Within r2SCAN+rVV10 with HSE06 band edges, Ca$_{2}$Ge(100) deposited on BaZrO$_{3}$(100) is found to have a valence-band edge of the film above that of the substrate of 4.41 eV and a conduction-band edge of the film above that of the substrate of 0.42 eV.
Zr$_{3}$GeO$_{8}$(101)/WN(0001) was studied in r2SCAN+rVV10 (remark: an idealized interface; this method failed its lab check), where its relaxed-ion A/C of the interface equals 0.2 m²/F and its relaxed-ion equivalent oxide thickness change ΔEOT equals 0.1 Å.